First-principles data

According to r2SCAN, the (101) surface of CaNi4Sn2 (space group I4/mcm) (13.6 Å film) has a density of states within about 0.2 eV of the Fermi level of 0.625 states/eV per atom.